When an O atom (neighbours Zn at 1.96 Å (which has 4 O), In at 2.06 Å (5 O), In at 2.20 Å (6 O), In at 2.23 Å (4 O); 2.74 Å from the defect) at an O vacancy (charge +1; the missing O was bonded to 2 In and 2 Zn; nearest metals Zn at 2.0 Å, In at 2.0 Å, In at 2.4 Å, Zn at 2.8 Å and In at 3.4 Å) in amorphous In-Ga-Zn oxide (In:Ga:Zn = 2:1:3) is calculated with LAK on r²SCAN geometries (remark: a learned potential made the glass; it may ionize in a larger cell; this form is never the stable one in HSE06), the s-channel spin population in the atom's projector augmented-wave sphere is 0.006 electrons and the α minus β p-electron population in the atom's PAW sphere is 0.052 electrons.
We ran r2SCAN on an In atom (neighbours O at 2.08, 2.08, 2.09, 2.15 and 2.35 Å; nearest metal Zn at 3.10 Å; 4.42 Å from the defect) at an O vacancy (charge +1; the missing O was bonded to 4 In; nearest metals In at 1.9 Å, In at 2.1 Å, In at 2.5 Å, Zn at 2.9 Å and In at 2.9 Å) in a-In-Zn-O (cation ratio In:Zn = 1:2) (remark: a learned potential made the glass; it may ionize in a larger cell; this form is never the stable one in HSE06) and found that its s-channel spin population in the atom's projector augmented-wave sphere is 0.002 electrons, its α minus β p-electron population in the atom's PAW sphere is 0.000 electrons and its local d spin magnetization in the PAW sphere is 0.000 electrons.